DFT results

NH2/NH-terminated β-Si3N4(0001) (6.0 NH2 nm⁻², 6.0 NH nm⁻²), reaction N-SiH(NMe2)2* + NH3 → N-SiH(NH2)(NMe2)* + HNMe2 (co-reactant's ligand exchange; following N-H* + SiH(NMe2)3 → N-SiH(NMe2)2* + HNMe2; the grafted Si is bonded to one NH of the surface), 1.50 nm² surface cell / ωB97M-V//r²SCAN+rVV10 (remark: not checked against measurements) / precursor-state adsorption energy before reaction (negative = bound): -0.38 eV / energy change on going from the separated reactants to the separated products: 0.18 eV / reaction energy at the most stable site found, from separated reactants to separated products: 0.11 eV / product-complex energy relative to the separated reactants (products adsorbed, not yet desorbed): -0.18 eV / E_des (product): 0.37 eV
hydroxylated α-Al2O3(0001), with 15.3 bridging OH per nm², reaction O-H* + W(NtBu)2(NMe2)2 → O-W(NtBu)2(NMe2)* + HNMe2 (first ligand exchange), 1.37 nm² cell / ωB97M-V//r²SCAN+rVV10 (remark: not checked against measurements) / precursor-state adsorption energy before reaction (negative = bound): -1.09 eV / reaction energy at the most stable site found, from separated reactants to separated products: -1.67 eV
HfF4(100) with one added HfF4 unit, ligand transfer F* + HCl → Cl* + HF, which hands Cl to the added Hf atom (originally bonded to 6 F), 1.52 nm² surface cell / ωB97M-V//r²SCAN+rVV10 (remark: not checked against measurements) / adsorption energy of the unreacted molecule (negative = exothermic): -0.50 eV / energy change of reaction, separated reactants to products after desorption: 0.24 eV / final-state energy before desorption, relative to the separated reactants: -0.25 eV / reaction energy of the product desorption step: 0.50 eV
Si(111), with one H on each top Si atom, reaction Si-H* + SiH2(NEt2)2 → Si-SiH2(NEt2)* + HNEt2 (ligand exchange on a hydrogen-ended surface), 1.15 nm² cell / HSE06-D3(BJ)//r²SCAN+rVV10 (remark: not checked against measurements) / energy of adsorption of the unreacted species (exothermic taken as negative): -0.72 eV / final-state energy with the by-product desorbed, referenced to the isolated reactants: -0.03 eV / reaction energy from separated reactants to separated products at the most favorable site found: -0.08 eV / reaction energy ΔE from non-interacting reactants to adsorbed products, desorption not included: -0.44 eV / energy cost of releasing the product molecule from the surface into the gas phase: 0.42 eV
MgF2(110), ligand transfer F* + BCl3 → Cl* + BFCl2, which hands Cl to a top Mg atom (originally bonded to 5 F), 1.58 nm² surface cell / ωB97M-V//r²SCAN+rVV10 (remark: not checked against measurements) / adsorption energy of the unreacted molecule (negative = exothermic): -0.85 eV
clean TiO2-terminated (001) surface of tetragonal SrTiO3, etch step CF4(g) → CF2 (on 1 O) + 2 F (each on 1 Ti) (CF4 breaking its C-F bond), 1.21 nm² surface cell / r²SCAN+rVV10 (remark: not checked against measurements) / adsorption energy of the unreacted molecule (negative = exothermic): -0.35 eV / E(product) − E(separated reactants): -2.18 eV
α-AlF3(01-12) plus one AlF3 unit, ligand transfer F* + AlCl(CH3)2 → CH3* + AlFCl(CH3), which hands CH3 to the added Al atom (originally bonded to 5 F; already with 2 CH3 in place of as many F), 1.92 nm² surface cell / RPBE//r²SCAN+rVV10 (remark: not checked against measurements) / adsorption energy of the unreacted molecule (negative = exothermic): -0.91 eV
H-covered Si(001)-2×1, with one C atom just under the site, reaction GeH4(g) + H* → GeH3* + H2(g) (exchange with a surface group; the molecule's Ge atom gives one of its own H atoms to the leaving group, and takes the surface's) at a surface Si atom, 2.36 nm² cell / ωB97M-V//r²SCAN+rVV10 (remark: not checked against measurements) / precursor-state adsorption energy before reaction (negative = bound): -0.29 eV / energy change on going from the separated reactants to the separated products: -0.23 eV / product-complex energy relative to the separated reactants (products adsorbed, not yet desorbed): -0.28 eV / E_des (product): 0.06 eV
AlN(11-20) clean surface, reaction Mg(C5H5)2(g) → MgC5H5* + C5H5* (dissociative adsorption; MgC5H5 goes to the N atom and C5H5 to the Al atom) at two top atoms that surface each other across a trough (bare Al and bare N), 1.07 nm² surface cell / rev-vdW-DF2//r²SCAN+rVV10 (remark: not checked against measurements; crowded by its periodic images) / precursor-state adsorption energy before reaction (negative = bound): -1.81 eV
(101) surface of α-cristobalite SiO2 with 4.9 F/nm², ligand transfer F* + SiHCl(CH3)2 → Cl* + SiHF(CH3)2, which hands Cl to a top Si atom (originally bonded to 3 O and 1 F), 1.63 nm² surface cell / RPBE//r²SCAN+rVV10 (remark: not checked against measurements) / adsorption energy of the unreacted molecule (negative = exothermic): 0.21 eV / energy change of reaction, separated reactants to products after desorption: 0.19 eV / final-state energy before desorption, relative to the separated reactants: 0.35 eV / reaction energy of the product desorption step: -0.16 eV
uncovered monoclinic HfO2 (001), etch step CF3I(g) → CF3 (on 1 O) + I (on 2 Hf) (CF3I breaking its C-I bond), 1.06 nm² surface cell / r²SCAN+rVV10 (remark: not checked against measurements; the surface is metastable, as it has a lower form) / adsorption energy of the unreacted molecule (negative = exothermic): -0.79 eV / E(product) − E(separated reactants): -3.17 eV
Ge(111) surface covered with adsorbed hydrogen, reaction SiCl4(g) + H* → SiCl3* + HCl(g) (exchange with a surface group; the two bonds swap partners) at a surface Ge atom, 1.25 nm² surface cell / HSE06-D3(BJ)//r²SCAN+rVV10 with a ωB97M-V cluster correction (remark: not checked against measurements) / precursor-state adsorption energy before reaction (negative = bound): -0.35 eV / energy change on going from the separated reactants to the separated products: 0.23 eV / product-complex energy relative to the separated reactants (products adsorbed, not yet desorbed): 0.01 eV / E_des (product): 0.21 eV
2×1-reconstructed Si0.5Ge0.5(100) surface, one H per dimer atom, etch step H2O2(g) → H2O (near the surface, with no covalent bond to it) + O (on its neighbour Si and the site's own Ge), with the surface's Si-Ge (the named bond) parted (the first reaction of H2O2 near the Ge-Si dimer bond of (*Ge)2(*SiH)GeH), 1.22 nm² surface cell / HSE06-D3(BJ)//r²SCAN+rVV10 with a ωB97M-V cluster correction (remark: not checked against measurements; one random arrangement of the alloy) / adsorption energy of the unreacted molecule (negative = exothermic): -0.24 eV / E(product) − E(separated reactants): -4.83 eV
unpassivated GaN(10-10) surface, reaction Hf(NMe2)4 → Hf(NMe2)3* + NMe2* (dissociative adsorption), 0.99 nm² surface cell / rev-vdW-DF2//r²SCAN+rVV10 (remark: not checked against measurements) / precursor-state adsorption energy before reaction (negative = bound): -4.09 eV / reaction energy at the most stable site found, from separated reactants to product: -4.28 eV
unpassivated Cu(111) surface, reaction SiH4 → SiH3* + H* (dissociative adsorption), 0.88 nm² surface cell / RPBE//r²SCAN+rVV10 (remark: not checked against measurements) / precursor-state adsorption energy before reaction (negative = bound): 0.44 eV / energy of the product relative to the separated reactants: -0.04 eV
bare Ru(0001), reaction O2 → O* + O* (dissociative adsorption), 1.01 nm² cell / rev-vdW-DF2//r²SCAN+rVV10 (remark: not checked against measurements) / precursor-state adsorption energy before reaction (negative = bound): -2.32 eV / energy of the product relative to the separated reactants: -5.20 eV / reaction energy at the most stable site found, from separated reactants to product: -5.80 eV